Simulation summary

At the GGA-PBEsol level, monoclinic ordered Ga0.5In1.5O3 in Pm (+3% uniaxial strain along [100]) shows an a-axis lattice constant of 6.090 Å, a unit cell dimension b of 3.352 Å, a lattice constant c of 6.488 Å, a volumetric mass density of 6.734 g/cm³, an average nearest-neighbor distance of 2.038 Å and a minimum distance from O to its nearest neighbors of 1.877 Å.
At the DFT-LDA level, tetragonal Ba2TaSnO6 in P4/mmm (on the lattice of Sr2TaSnO6) shows an average nearest-neighbor distance of 2.171 Å and a mean Ba-site bond distance (CN = 12) of 2.861 Å.
At the r²SCAN level, Zr2InC MAX phase in P63/mmc (-1.5% biaxial strain in the (0001) plane) shows a density of electronic states g(E) within roughly 0.2 eV on either side of the Fermi level of 0.258 states/eV per atom, an elastic strain energy of 7.982 meV/atom and an average in-plane stress (tensile positive) of -4.696 GPa.
According to GGA-PBEsol, K2MnF4 in I4/mmm has a ΔE_f of -2.60 eV per atom.